Calculated properties

## cubic AlAs in #216, B substituting for Al at an intrinsic stacking fault (ISF) on (111), net charge 0 e
PBEsol on r2SCAN geometries results
remark: not checked against measurements
E<sub>seg</sub> at the site nearest the fault plane, negative for binding: 0.023 eV
ΔE<sub>seg</sub> (most favorable site near the fault, negative = segregation favored): -0.012 eV

## dried amorphous SiO2, with strained, exposed Si and 1.4 free OH per nm², N atom (in C9H17N2Zr; bonded to 2 C and Zr; N-C 1.44 to 1.46 Å, N-Zr 2.05 Å) of reacted ZrCp(NMe2)3 (split into C9H17N2Zr (on O) and C2H6N (on Si)), coverage 0.69 per nm²
r2SCAN ΔSCF on r2SCAN+rVV10 geometries results
remark: its lab check passed, but had no case like this; one small patch, and a learned potential made the glass; the surface is metastable, as it has a lower form; other products may be lower
BE(N 1s) relative to E<sub>vac</sub> of the surface prior to adsorption (single-line experimental calibration): 403.23 eV